{"formula": "sodium chloride (110) grown on RbPrSe2(10-14), lattice match 3", "xc": "r2SCAN+rVV10 with HSE06 band edges", "remark": "4f levels left out", "valence offset (film less substrate) [eV]": -2.97, "conduction offset (film less substrate) [eV]": 1.20}
{"formula": "CsS(011) grown on YCuO2(10-10)", "xc": "r2SCAN+rVV10 with HSE06 band edges", "valence offset (film less substrate) [eV]": 1.84, "conduction offset (film less substrate) [eV]": 0.615}
{"formula": "calcium fluoride (110) grown on Ba2TiSi2O8(110), lattice match 2", "xc": "r2SCAN+rVV10 with HSE06 band edges", "valence offset (film less substrate) [eV]": -1.81, "conduction offset (film less substrate) [eV]": 1.82}
{"formula": "germanium(111) grown on trigonal praseodymium(III) oxide (01-11), lattice match 2", "xc": "r2SCAN+rVV10 with HSE06 band edges", "remark": "4f levels left out", "valence offset (film less substrate) [eV]": 3.47, "conduction offset (film less substrate) [eV]": -1.06}
{"formula": "R-3m BaSiF6(10-10) on C2/c Nb2O5(111)", "xc": "r2SCAN+rVV10 with HSE06 band edges", "valence offset (film less substrate) [eV]": -2.80, "conduction offset (film less substrate) [eV]": 3.41}
{"formula": "R-3m CdCl2(0001) on Fm-3m ThO2(111), fit 2", "xc": "r2SCAN+rVV10 with HSE06 band edges", "valence offset (film less substrate) [eV]": -1.87, "conduction offset (film less substrate) [eV]": -3.04}
{"formula": "magnesium sulfide (100) grown on Si2CN4(100)", "xc": "r2SCAN+rVV10 with HSE06 band edges", "valence offset (film less substrate) [eV]": 0.150, "conduction offset (film less substrate) [eV]": -1.78}
{"formula": "potassium chloride (100) grown on lanthanum phosphide (100), lattice match 2", "xc": "r2SCAN+rVV10 with HSE06 band edges", "valence offset (film less substrate) [eV]": -3.75, "conduction offset (film less substrate) [eV]": 2.77}